DFT results

Sc$_{6}$P$_{3}$Se$_{2}$S (#12) by r2SCAN => scandium 3d density of states at the Fermi energy per eV per scandium atom 0.65, phosphorus 3p density of states at the Fermi energy per eV per phosphorus atom 0.056, selenium 4p density of states at the Fermi energy per eV per selenium atom 0.072, sulfur 3p density of states at the Fermi energy per eV per sulfur atom 0.062
LaCo3Zn2 (P6/mmm) by r2SCAN => μ_0M_s 0.52 T, Fermi-level spin polarization 3 %
CdMn$_{5}$Br$_{12}$ (#12) by r2SCAN+U+rVV10 => magnetic moment per atom 0.28 μB/atom
RbHgBrF$_{2}$ (#11) by r2SCAN+rVV10 => splitting of the top two valence bands 0.14 eV
LiMnAs$_{2}$O$_{7}$ (#1) by r2SCAN+U shifted to the HSE06 gap => principal refractive index at 589 nm (axis inclined 31° to c) 1.83, principal refractive index at 589 nm (43° from b) 1.89, real part of the refractive index at 589 nm with the electric field 50° off the a axis 1.97
LaAgAs$_{2}$ (#57) by r2SCAN => electronic DOS at the Fermi energy 0.095 per eV per atom
RaSeCl (#71) by HSE06 => calculated min. direct gap 2.65 eV, calculated band gap including spin-orbit coupling 2.06 eV, calculated E$_{g}$^dir (with SOC) 2.58 eV
FeNi$_{2}$Rh (#139) by r2SCAN => nearest-neighbour Fe–Rh distance 2.55 Å, Ni–Ni nearest-neighbor distance 2.55 Å